Computed values

HSEsol gives Sr2Mg2GaSn (Pmc21) a DOS within ~0.4 eV of EF of 0.363 states/eV per atom.
OFR2 gives a neutral native Y interstitial (Y_{i}) in Y3Zr3TaN8 (#166) (60-atom host supercell, chemical potentials taken from the elemental phases) (remark: doubtful: it includes the strain energy of another functional's geometry) a formation energy E_f of -3.55 eV.